{"compound": "Ho8PtCu8Pb7", "space_group": "Fmm2", "method": "r2SCAN meta-GGA", "formation energy [eV/atom]": -0.5}
{"compound": "Dy4Ti3SnO14 (dysprosium titanium tin oxide)", "space_group": "R-3m, rhombohedral", "method": "r2SCAN meta-GGA", "formation energy [eV/atom]": -3.5}
{"compound": "Au2SnSe3", "space_group": "Cc", "method": "r2SCAN+rVV10", "shear modulus [GPa]": 10, "Young's modulus [GPa]": 27}
{"compound": "Nd3Fe5O12 garnet", "method": "r2SCAN+U (on a learned potential's structures, which DFT didn't relax again where its forces were small, with any size correction from that potential's own relaxations)", "migration barrier for interstitial H along the easiest path [eV]": 0.496}